Simulation summary

[rev-vdW-DF2] SiH3SiH2SiH2* on CsCl-structured RuSi(110), Ru/Si-terminated, precovered with 14.4 Si nm⁻², in-plane cell area 0.97 nm² (remark: the surface itself rearranges): net Bader charge on the adsorbate = -0.04 e, work function change on adsorption = 0.15 eV, highest harmonic wavenumber of the adsorbate = 2147 cm-1